* low-density non-crystalline InGaZnO<sub>4</sub> (mass density 4.75 g/cm³), O atom (bonded to 1 In, 1 Ga and 2 Zn; 3.96 Å from the defect) at interstitial H (charge -1; as a hydroxyl; nearest metals Ga at 2.5 Å, Zn at 2.7 Å, In at 2.8 Å, In at 3.1 Å and In at 3.1 Å): HSE06 on r2SCAN geometries (remark: such values missed their lab check; a learned potential made the glass; metals trap two of the electrons, and in HSE06 such forms are almost never as stable as charge +1; includes a lasting rearrangement of the glass) ¹⁷O NMR quadrupolar coupling parameter C_Q 3.38 MHz